Co3 Ga1 Zr2 (space group P6_3/mmc), (11-23) facet / r2SCAN / surface energy: 2.14 J/m2
As1 S1 Sc1 (space group P4/nmm), (001) facet / r2SCAN / surface energy: 0.59 J/m2
rubidium tungstate (Rb2WO4) (space group Pnma), (013) facet / r2SCAN / surface energy: 0.25 J/m2
Al3 C1 Hf5 (space group P6_3/mcm), (11-21) facet / r2SCAN / surface energy: 2.14 J/m2